Calculated properties

| compound | system | functional | remark | log10 of the net rate per site in s⁻¹, ignoring competing reactions (150 °C) | log10 of the net rate per site in s⁻¹, ignoring competing reactions (250 °C) | log10 of the net rate per site in s⁻¹, ignoring competing reactions (350 °C) |
|---|---|---|---|---|---|---|
| amorphous HfO2 surface with an OH density of 6.7 nm⁻² | reaction [C2H2N3]* + HfCl4 → Cl* + [C2H2N3]HfCl3* at a full inhibitor layer of 1,2,4-triazole (bound by triazole + OH* → C2H2N3* + H2O; 4.2 per nm²), 1.19 nm² cell, gas at 10 Pa | transition-state theory on r²SCAN+rVV10 | not checked against measurements; from a constrained structure, not a true saddle; one patch of a glass that a learned potential made; the product can fall back, so it assumes a further step that takes 1 s; with estimated vibrations | 0.2 | -0.5 | -2.5 |